First-principles data

optB86b-vdW gives rhombohedral Bi2ILaTe4 in No. 160 a density of 6.58 g/cm³.
In experiments on Se2Ta (α), the density is 8.6 g/cm³. optB86b-vdW gives monoclinic Se2Ta in No. 12 a density of 8.62 g/cm³, an energy above competing phases of 10 meV/atom and a states at Fermi level of 0.43 per eV per atom.
r²SCAN+rVV10 gives tetragonal AlReSi in No. 129 a density of 9.94 g/cm³ and a cohesive energy of 6.04 eV/atom.
r²SCAN+rVV10 gives cubic PbTeZr6 in No. 200 a density of 8.23 g/cm³, an energy above competing phases of 89 meV/atom, a cohesive energy of 5.50 eV/atom and a states at Fermi level of 1.20 per eV per atom.
r2SCAN meta-GGA gives monoclinic AgGeSbSe3 in No. 9 a density of 5.82 g/cm³ and a cohesive energy of 3.03 eV/atom.
DFT (PBEsol) gives hexagonal RhSn in No. 189 a density of 9.59 g/cm³, an energy above competing phases of 6 meV/atom and a states at Fermi level of 0.24 per eV per atom.
r2SCAN meta-GGA gives orthorhombic AgHgInS3SeZn in No. 17 a density of 5.67 g/cm³, an energy above competing phases of 35 meV/atom and a cohesive energy of 2.89 eV/atom.
Measurements on CaF2 (Fm-3m) find a cohesive energy of 1548 kJ/mol. Measurements on CaF2 (cubic, Fm-3m) find a density of 3.18 g/cm³ (293 K). r2SCAN meta-GGA predicts that orthorhombic CaF2 in No. 62 has a density of 3.52 g/cm³, an energy above competing phases of 35 meV/atom and a cohesive energy of 5.49 eV/atom.
Measurements on SrO2 (tetragonal, I4/mmm) find a density of 4.78 g/cm³ (298 K). r2SCAN meta-GGA gives SrO2 in Pa-3 a density of 4.17 g/cm³, an energy above competing phases of 110 meV/atom and a cohesive energy of 4.48 eV/atom.
r²SCAN+rVV10 gives trigonal La4Mg2P3S2 in No. 164 a density of 4.74 g/cm³, an energy above competing phases of 20 meV/atom, a cohesive energy of 5.16 eV/atom and a states at Fermi level of 0.35 per eV per atom.
r2SCAN meta-GGA predicts that rhombohedral BiO12Tm6 in No. 148 has a density of 9.33 g/cm³, an energy above competing phases of 15 meV/atom and a states at Fermi level of 0.42 per eV per atom.
r2SCAN meta-GGA gives monoclinic Ca3F2Nb2O8Ta2 in No. 11 a density of 6.46 g/cm³, an energy above competing phases of 21 meV/atom and a cohesive energy of 6.65 eV/atom.
DFT (PBEsol) gives cubic N4TaTi3 in No. 221 a density of 8.21 g/cm³, an energy above competing phases of 44 meV/atom and a states at Fermi level of 0.42 per eV per atom.
r2SCAN meta-GGA gives rhombohedral Al2La3LiO15Sr2Ta2 in No. 167 a density of 6.98 g/cm³, an energy above competing phases of 34 meV/atom and a cohesive energy of 6.70 eV/atom.
r2SCAN meta-GGA predicts that monoclinic CaCsO8ReW in No. 13 has a density of 5.72 g/cm³, an energy above competing phases of 50 meV/atom and a cohesive energy of 5.83 eV/atom.
r2SCAN meta-GGA predicts that orthorhombic Pb5Te in No. 44 has a density of 9.93 g/cm³, a cohesive energy of 2.72 eV/atom and a states at Fermi level of 0.471 per eV per atom.
r²SCAN+U predicts that tetragonal HfO8PbV2 in No. 82 has a density of 7.16 g/cm³ and an energy above competing phases of 87 meV/atom.
r²SCAN+rVV10 predicts that rhombohedral Al3KP4Sn in No. 160 has a density of 2.91 g/cm³, an energy above competing phases of 34 meV/atom and a cohesive energy of 3.92 eV/atom.
r²SCAN+U gives tetragonal CsFeO2 in No. 122 a density of 4.94 g/cm³.
Experimentally, InTe (I4/mcm) has a density of 6.29 g/cm³ (298 K). r²SCAN+rVV10 predicts that InTe-II has a density of 6.79 g/cm³, an energy above competing phases of 48 meV/atom, a cohesive energy of 2.97 eV/atom and a states at Fermi level of 0.45 per eV per atom.
r2SCAN meta-GGA gives orthorhombic CoFe3Pa2 in No. 53 a density of 12.47 g/cm³, an energy above competing phases of 48 meV/atom, a cohesive energy of 5.29 eV/atom and a states at Fermi level of 0.99 per eV per atom.
r²SCAN+rVV10 predicts that tetragonal Li2PbSiTe4 in No. 121 has a density of 5.45 g/cm³, an energy above competing phases of 33 meV/atom and a cohesive energy of 3.22 eV/atom.
r²SCAN+rVV10 predicts that delafossite CuN2Ta in No. 166 has a density of 9.21 g/cm³, an energy above competing phases of 142 meV/atom and a cohesive energy of 6.22 eV/atom.
r2SCAN meta-GGA predicts that Ti2Mo2CN3 in P63/mmc has a density of 7.24 g/cm³, an energy above competing phases of 33 meV/atom, a cohesive energy of 6.46 eV/atom and a states at Fermi level of 0.30 per eV per atom.
r2SCAN meta-GGA gives tetragonal AlCr2Ga2La3O12 in No. 142 a density of 5.82 g/cm³, an energy above competing phases of 32 meV/atom and a cohesive energy of 6.09 eV/atom.
vdW-DF-cx predicts that MgSn2As2 in R-3m has a density of 5.74 g/cm³, an energy above competing phases of 18 meV/atom and a states at Fermi level of 0.24 per eV per atom.
Experimentally, AgLi (Pm-3m) has a density of 5.99 g/cm³ (CsCl type). r2SCAN meta-GGA gives B2 AgLi a density of 6.14 g/cm³, an energy above competing phases of 11 meV/atom, a cohesive energy of 2.38 eV/atom and a states at Fermi level of 0.28 per eV per atom.
r2SCAN meta-GGA predicts that CaB2C14 in Cmmm has a density of 1.93 g/cm³, an energy above competing phases of 27 meV/atom, a cohesive energy of 7.23 eV/atom and a states at Fermi level of 0.00 per eV per atom.
r2SCAN meta-GGA predicts that tetragonal Au5Ga30PrY4 in No. 83 has a density of 7.73 g/cm³, an energy above competing phases of 40 meV/atom and a states at Fermi level of 0.19 per eV per atom.
r²SCAN+U+rVV10 predicts that monoclinic Cs2F6MnNb2O6Zr in No. 12 has a density of 4.44 g/cm³.
SCAN predicts that rhombohedral O2TaTi in No. 166 has a density of 9.30 g/cm³ and a states at Fermi level of 0.44 per eV per atom.
Measurements on O4SeTe (Cc) find a density of 4.927 g/cm³ (X-ray diffraction). r²SCAN+rVV10 predicts that tetragonal O4SeTe in No. 84 has a density of 4.96 g/cm³, an energy above competing phases of 25 meV/atom and a cohesive energy of 3.67 eV/atom.